Calculated properties

| formula | case | method | remark | result |
|---|---|---|---|---|
| amorphous Si3N4 with 4.3 NH2 and 4.3 NH per nm², carrying the product of N-H* + Mo(NtBu)2(NMe2)2 → N-Mo(NtBu)2(NMe2)* + HNMe2 | reaction Mo(NtBu)2(NMe2)* + H2 → MoH(NtBu)2* + HNMe2, lateral cell area 2.33 nm², under 10 Pa of gas | transition-state theory on ωB97M-V//r2SCAN+rVV10 | not checked against measurements; its edge-sharing tetrahedra may be unusually reactive; one patch of a glass that a learned potential made; the adsorbed and transition states count from slightly different forms of the surface; the reference surface relaxed to a lower form; the slab has a lower form | kB T² d ln k/dT for the reaction from the adsorbed state at 250 °C 1.47 eV; log k (base 10, k in s⁻¹) for the surface reaction from the adsorbed state at 250 °C -4.1 |
| clean (111) facet of Cu | reaction AlMe2(OiPr) → C5H12AlO* + H* (by C-H scission; AlMe2(OiPr) = isopropoxodimethylaluminium) at a full inhibitor layer of butanethiol (bound by BuSH → C4H9S* + ½ H2; 6.1 per nm²), lateral cell area 1.48 nm², under 10 Pa of gas | transition-state theory on r2SCAN+rVV10 | not checked against measurements; a surface atom is drawn up, over an unknown barrier; from a constrained structure, not a true saddle; with estimated vibrations | kB T² d ln k/dT for the reaction from the adsorbed state at 250 °C 2.98 eV; log10 of the frequency factor for reaction of the adsorbed molecule in s⁻¹ at 250 °C 12.1; log k (base 10, k in s⁻¹) for the surface reaction from the adsorbed state at 250 °C -16.6; log10 of the reaction probability at 250 °C -31.7 |
| a-Al₂O₃ with an OH site density of 7.2 sites/nm² | reaction O-H* + MoOF4 → O-MoOF3* + HF at a full inhibitor layer of (dimethylamino)trimethylsilane (bound by SiMe3(NMe2) + H* → SiC3H9* + C2H7N; 2.7 per nm²), less one molecule per cell,, lateral cell area 1.11 nm², under 10 Pa of gas | transition-state theory on r2SCAN+rVV10 | not checked against measurements; one patch of a glass that a learned potential made; the slab has a lower form; with estimated vibrations | kB T² d ln k/dT for the reaction from the adsorbed state at 400 °C 0.73 eV; log10 of the frequency factor for reaction of the adsorbed molecule in s⁻¹ at 400 °C 13.2; log k (base 10, k in s⁻¹) for the surface reaction from the adsorbed state at 400 °C 7.8; lg(k_rev/s⁻¹), T = 400 °C 3.3; Ea for desorption of the gaseous product (Arrhenius, 400 °C) 0.97 eV; log10 of the prefactor of desorption of the gaseous product in s⁻¹ at 400 °C 14.2 |
| a-SiO₂ with an OH site density of 4.1 sites/nm² | reaction OH* + MeSO3H → O3SMe* + H2O (MeSO3H = methanesulfonic acid), lateral cell area 1.45 nm², under 10 Pa of gas | transition-state theory on rev-vdW-DF2//r2SCAN+rVV10 | this method missed its lab check on sticking probabilities; one patch of a glass that a learned potential made; the slab has a lower form | kB T² d ln k/dT for the reaction from the adsorbed state at 250 °C 0.63 eV; log k (base 10, k in s⁻¹) for the surface reaction from the adsorbed state at 250 °C 4.9; lg(k_rev/s⁻¹), T = 250 °C 8.6; log10 of the reaction probability at 250 °C -2.9 |
| Cu2O(100) with 5.6 bridging OH per nm² (a model of copper's native oxide) | reaction O-H* + MoCl5 → O-MoCl4* + HCl, 1.43 nm² cell, gas at 10 Pa | transition-state theory on r2SCAN+rVV10 | this method missed its lab check on sticking probabilities; a lower path may exist; an electron probably moves on adsorption; includes a rearrangement of the surface | kB T² d ln k/dT for the reaction from the adsorbed state at 250 °C 0.52 eV; log10 of the frequency factor for reaction of the adsorbed molecule in s⁻¹ at 250 °C 13.5; log k (base 10, k in s⁻¹) for the surface reaction from the adsorbed state at 250 °C 8.5 |
| a-TiO₂ with an OH site density of 4.1 sites/nm² | reaction O-H* + Ru(EtCp)2 → O-Ru(EtCp)* + EtCpH (Ru(EtCp)2 = bis(ethylcyclopentadienyl)ruthenium) at a full inhibitor layer of trimethoxy(propyl)silane (bound by Si(nPr)(OMe)3 + H* → SiC5H13O2* + CH4O; 2.0 per nm²), less one molecule per cell,, lateral cell area 1.46 nm², under 10 Pa of gas | transition-state theory on r2SCAN+rVV10 | not checked against measurements; one patch of a glass that a learned potential made; with estimated vibrations | kB T² d ln k/dT for the reaction from the adsorbed state at 250 °C 1.74 eV; log10 of the frequency factor for reaction of the adsorbed molecule in s⁻¹ at 250 °C 13.0; log k (base 10, k in s⁻¹) for the surface reaction from the adsorbed state at 250 °C -3.7; lg(k_rev/s⁻¹), T = 250 °C 5.2; Ea for desorption of the gaseous product (Arrhenius, 250 °C) 1.64 eV; log10 of the prefactor of desorption of the gaseous product in s⁻¹ at 250 °C 18.3 |
| amorphous Si₂N₂O slab bearing NH₂ (1.7 nm⁻²), OH (3.4 nm⁻²) and NH (3.4 nm⁻²) | reaction O-H* + Si3H8 → O-SiH(SiH3)2* + H2, lateral cell area 1.18 nm², under 10 Pa of gas | transition-state theory on optB88-vdW//r2SCAN+rVV10 | r2SCAN+rVV10 missed its lab check on sticking probabilities; its edge-sharing tetrahedra may be unusually reactive; one patch of a glass that a learned potential made; the slab has a lower form | kB T² d ln k/dT for the reaction from the adsorbed state at 250 °C 1.34 eV; log k (base 10, k in s⁻¹) for the surface reaction from the adsorbed state at 250 °C -0.4; lg(k_rev/s⁻¹), T = 250 °C -6.4; log10 of the reaction probability at 250 °C -11.9 |
| bare W(110) | reaction HfCl4 → HfCl3* + Cl* at a full inhibitor layer of tris(dimethylamino)(methyl)silane (bound by SiMe(NMe2)3 → SiC5H15N2* + C2H6N*; 1.3 per nm²), 1.48 nm² cell, gas at 10 Pa | transition-state theory on optB88-vdW//r2SCAN+rVV10 | not checked against measurements; a higher saddle may lie on the way; from a constrained structure, not a true saddle; the inhibitors move aside, over an unknown barrier; the top may be a constrained point on the way into the layer; with estimated vibrations | kB T² d ln k/dT for the reaction from the adsorbed state at 250 °C 0.85 eV; log k (base 10, k in s⁻¹) for the surface reaction from the adsorbed state at 250 °C 3.1; log10 of the reaction probability at 250 °C -8.9 |
| clean (110) facet of Mo | reaction Ru(EtCp)2 → C14H17Ru* + H* (by C-H scission; Ru(EtCp)2 = bis(ethylcyclopentadienyl)ruthenium) at a full inhibitor layer of acetylacetone (enol) (bound by Hacac → C5H7O2* + ½ H2; 3.3 per nm²), less one molecule per cell,, lateral cell area 1.54 nm², under 10 Pa of gas | transition-state theory on optB88-vdW//r2SCAN+rVV10 | not checked against measurements; an unconfirmed saddle; with estimated vibrations | kB T² d ln k/dT for the reaction from the adsorbed state at 250 °C 1.42 eV; log k (base 10, k in s⁻¹) for the surface reaction from the adsorbed state at 250 °C -0.8; lg(k_rev/s⁻¹), T = 250 °C 1.1; log10 of the reaction probability at 250 °C -10.7 |
| amorphous HfO2 with 6.7 OH per nm² | reaction O-H* + Hf(NEtMe)4 → O-Hf(NEtMe)3* + HNEtMe (Hf(NEtMe)4 = tetrakis(ethylmethylamido)hafnium) at a full inhibitor layer of aniline (bound by aniline + OH* → C6H6N* + H2O; 4.2 per nm²), 1.19 nm² cell, gas at 10 Pa | transition-state theory on rev-vdW-DF2//r2SCAN+rVV10 | not checked against measurements; a surface atom is drawn up, over an unknown barrier; an unconfirmed saddle; crowded by its periodic images; one patch of a glass that a learned potential made; with estimated vibrations | kB T² d ln k/dT for the reaction from the adsorbed state at 250 °C 2.22 eV; log k (base 10, k in s⁻¹) for the surface reaction from the adsorbed state at 250 °C -12.0 |
| clean (0001) facet of Ru | reaction HfCl4 → HfCl3* + Cl* at a full inhibitor layer of butanethiol (bound by BuSH → C4H9S* + ½ H2; 5.7 per nm²), less one molecule per cell,, lateral cell area 1.57 nm², under 10 Pa of gas | transition-state theory on rev-vdW-DF2//r2SCAN+rVV10 | not checked against measurements; from a constrained structure, not a true saddle; the top may be a constrained point on the way into the layer; with estimated vibrations | kB T² d ln k/dT for the reaction from the adsorbed state at 250 °C 0.77 eV; log k (base 10, k in s⁻¹) for the surface reaction from the adsorbed state at 250 °C 4.7; lg(k_rev/s⁻¹), T = 250 °C 1.3; log₁₀ of the forward reaction rate per surface site (s⁻¹) at 250 °C, back reaction ignored -5.2 |
| bare TiN(100) slab | reaction Ru(chd)(CO)3 → C9H7O3Ru* + H* (by C-H scission, on the surface's metal atoms; Ru(chd)(CO)3 = tricarbonyl(1,3-cyclohexadiene)ruthenium) at a full inhibitor layer of butylphosphonic acid (bound by BuPO3H2 → PC4H10O3* + ½ H2; 5.6 per nm²), less one molecule per cell,, lateral cell area 1.78 nm², under 10 Pa of gas | transition-state theory on rev-vdW-DF2//r2SCAN+rVV10 | not checked against measurements; from a constrained structure, not a true saddle; with estimated vibrations | kB T² d ln k/dT for the reaction from the adsorbed state at 250 °C 3.68 eV; log k (base 10, k in s⁻¹) for the surface reaction from the adsorbed state at 250 °C -23.1; log10 of the reaction probability at 250 °C -37.8 |
| wurtzite-type CoO(0001) surface with a bridging OH coverage of 5.7 nm⁻² (model of the native oxide of Co) | reaction O-H* + Hf(NEtMe)4 → O-Hf(NEtMe)3* + HNEtMe (Hf(NEtMe)4 = tetrakis(ethylmethylamido)hafnium), lateral cell area 1.40 nm², under 10 Pa of gas | transition-state theory on rev-vdW-DF2//r2SCAN+rVV10 | this method missed its lab check on sticking probabilities; includes a rearrangement of the surface; this method nearly closes the oxide's gap | kB T² d ln k/dT for the reaction from the adsorbed state at 250 °C 0.10 eV; log k (base 10, k in s⁻¹) for the surface reaction from the adsorbed state at 250 °C 12.6 |
| OH-terminated a-WO₃ (4.1 OH/nm²) as a model for tungsten native oxide | reaction O-H* + MoCp2H2 → O-MoH2(C5H5)* + CpH (MoCp2H2 = bis(cyclopentadienyl)dihydridomolybdenum), lateral cell area 1.46 nm², under 10 Pa of gas | transition-state theory on rev-vdW-DF2//r2SCAN+rVV10 | this method missed its lab check on sticking probabilities; one patch of a glass that a learned potential made | kB T² d ln k/dT for the reaction from the adsorbed state at 250 °C 0.89 eV; log k (base 10, k in s⁻¹) for the surface reaction from the adsorbed state at 250 °C 3.7; lg(k_rev/s⁻¹), T = 250 °C 10.7; log10 of the reaction probability at 250 °C -5.3 |
| hydroxylated monoclinic ZrO₂(-111) with 4.5 bridging OH nm⁻² | reaction O-H* + MoO2Cl2 → O-MoO2Cl* + HCl at a full inhibitor layer of butanal (bound by butanal + H* → C4H9O*; 3.0 per nm²), less one molecule per cell,, lateral cell area 1.33 nm², under 10 Pa of gas | transition-state theory on r2SCAN+rVV10 | not checked against measurements; from a constrained structure, not a true saddle; the products lie above the transition state; with estimated vibrations | kB T² d ln k/dT for the reaction from the adsorbed state at 400 °C 0.86 eV; log10 of the frequency factor for reaction of the adsorbed molecule in s⁻¹ at 400 °C 13.2; log k (base 10, k in s⁻¹) for the surface reaction from the adsorbed state at 400 °C 6.8; log10 of the reaction probability at 400 °C 0.0 |